## ordered GaAs0.375Sb0.625 (P3m1, No. 156), shear strain of +1.5% between the [11-20] and [1-100] directions
DFT-PBEsol results
strain energy: 0.642 meV/atom
shear stress σ_s: 0.522 GPa

## Ge6Se5Te (C2/m, No. 12), +1.5% strain applied along the [100] axis
PET-MAD-S 1.6 (machine-learned potential) results
strain energy: 0.875 meV/atom
applied uniaxial stress (σ > 0 for tension): 0.771 GPa

## CsRbBrI (P4/mmm, No. 123), -3% strain applied along the [100] axis
optB88-vdW results
strain energy: 1.720 meV/atom
applied uniaxial stress (σ > 0 for tension): -0.240 GPa

## Co2IrNi3Ga2 (P-4m2), -0.75% biaxial strain in the (001) plane
CHGNet 0.3.0 (machine-learned potential) results
remark: doubtful: it relaxed to a cell whose proportions differ from the given one's by over 8%
strain energy: 0.722 meV/atom
mean in-plane stress σ_∥ (positive = tensile): -1.482 GPa

## Mo2As3 (C2/m), +2% uniaxial strain along [001], other dimensions held
CHGNet 0.3.0 (machine-learned potential) results
strain energy: 2.546 meV/atom
applied uniaxial stress (σ > 0 for tension): 2.335 GPa

## Cs2AuBi (Cmcm), +3% biaxial strain in the (100) plane, other dimensions held
MACE-MPA-0 (machine-learned potential) results
strain energy: 7.009 meV/atom
mean in-plane stress σ_∥ (positive = tensile): 0.726 GPa

## SrNiO3 (P63mc), -2.25% biaxial strain in the (11-20) plane, other dimensions held
PET-OMat-S (machine-learned potential) results
strain energy: 7.730 meV/atom
mean in-plane stress σ_∥ (positive = tensile): -4.783 GPa

## C6H6N4O2 (P-1, No. 2), -2% isotropic strain within the (100) plane
SevenNet-0+D3(BJ) (machine-learned potential) results
strain energy: 0.907 meV/atom
mean in-plane stress σ_∥ (positive = tensile): -0.823 GPa